formula & space group & theory & remark & result \\
\hline
FeV3O8 & #8 & r2SCAN+U & - & mean electron effective mass 36.00 electron masses \\
IrPtAg & P4/nmm & r2SCAN & - & volume 15 Å³ per atom \\
HfPTe & #71 & r2SCAN & metallic, and in good metals electrons carry most of the heat & bulk over shear modulus 1.52; longitudinal sound speed 4.25 km/s; transverse sound speed 2.52 km/s; mean sound speed 2.79 km/s; Debye temperature 294 K; minimum lattice thermal conductivity 0.65 W/(m K) \\
MgFeCoP2 & #119 & r2SCAN & - & formation energy -0.5 eV per atom \\
Ni5Pt7 & #47 & r2SCAN & - & states at the Fermi level 1.00 per eV per atom \\
C16H18BrNO4 & #4 & r2SCAN+rVV10 shifted to the HSE06 gap & - & onset of direct absorption at 1 per μm 3.37 eV; calculated onset above band gap 0.03 eV; onset of direct absorption at 10 per μm 4.00 eV; direct absorption at 589 nm 0.00 per μm; efficiency of an ideal solar cell 0.5 μm thick by direct absorption 1.7 % \\
Ta4Mn3Co & #47 & r2SCAN & - & permittivity at 633 nm (ε1) 17; permittivity at 633 nm (ε2) 33 \\
In3AsTeSe2 & #8 & r2SCAN & - & r2SCAN gap without the coupling 0.74 eV \\
CePuCl6 & P-6 & r2SCAN+U & - & calculated least direct gap 0.91 eV; calculated band gap with spin-orbit coupling 0.67 eV \\
Sc3Pd2Cu & #164 & r2SCAN & metallic, and in good metals electrons carry most of the heat & bulk over shear modulus 2.90; longitudinal sound speed 5.04 km/s; transverse sound speed 2.45 km/s; mean sound speed 2.75 km/s; Debye temperature 315 K; minimum lattice thermal conductivity 0.82 W/(m K) \\
Re2SeS3 & P-1 & r2SCAN+rVV10 & - & bulk modulus 57 GPa \\
K3LiCe3S8 & #166 & r2SCAN+rVV10 shifted to the HSE06 gap & - & calculated onset above band gap 0.15 eV; onset of direct absorption at 10 per μm 2.54 eV; direct absorption at 589 nm 3.5 per μm; efficiency of an ideal solar cell 0.5 μm thick by direct absorption 20.2 % \\